Computed values

Q: What does SevenNet-l3i5 (machine-learned potential) give for the V_Rh⁰ defect in NdRh2Si2 in I4/mmm (25-atom simulation cell, with respect to the elemental phases)?
A: The E_form is 2.4 eV.

Task: estimate the GGA-PBEsol result for the V_F⁰ defect (site 2 of 4) in As4CsF13 in I-4 (36-atom simulation cell, with respect to the elemental phases).
Answer: E_form 4.3 eV

Q: What does r²SCAN give for a neutral Sb vacancy (site 1 of 5) in In2Ga3Sb5 in Cm (30-atom cell, from the pure elements)?
A: The E_form is 3.2 eV.

Q: What does MACE-MPA-0 (machine-learned potential) give for the Sb_In⁰ defect (site 3 of 4) in In4P3Sb in P3m1 (32-atom simulation cell, with respect to the elemental phases)?
A: The E_form is 1.3 eV.

Q: What does optB88-vdW give for the V_Nb⁰ defect in NbS2 in P63/mmc (supercell of 24 atoms, under sulfur-rich conditions) (remark: doubtful: it includes the strain energy of another functional's geometry)?
A: The E_form is 1.5 eV.

Q: What does LAK give for the C_i⁰ defect in ε-Fe3N (supercell of 24 atoms, under nitrogen-rich conditions) (remark: doubtful: it includes the strain energy of another functional's geometry)?
A: The E_form is 2.6 eV.

Task: estimate the BLYP result for the V_Te⁰ defect (next to 3 Cd and 1 Mg) in CdMgTe2 in R3m (28-atom simulation cell, with respect to the elemental phases) (remark: doubtful: it includes the strain energy of another functional's geometry).
Answer: E_form 1.7 eV

Task: estimate the MACE-MPA-0 (machine-learned potential) result for a neutral Cu interstitial in SnSi3 in R3m (28-atom cell, Si-rich).
Answer: E_form 0.8 eV